Calculations on TaSb2 [C2/m] with r²SCAN+rVV10 yield a bulk elastic modulus of 113 GPa. In experiments on TaSb2 (C2/m), the bulk modulus is 131.2 GPa (monoclinic, third-order Birch-Murnaghan fit, high-pressure synchrotron XRD). Calculations on KNaPtTe [Pmmn] with r²SCAN yield a bulk elastic modulus of 26 GPa.